Simulation summary

According to r2SCAN, La$_4$Bi$_3$Te (space group No. 13) ((100)-plane biaxial strain: +0.5%) has a lattice parameter a of 8.072 Å, a b-axis lattice constant of 9.413 Å, a unit-cell parameter c of 8.151 Å, a ρ of 7.462 g/cm³, a mean distance to the closest neighbouring atom of 3.300 Å and a shortest Bi nearest-neighbour distance of 3.288 Å.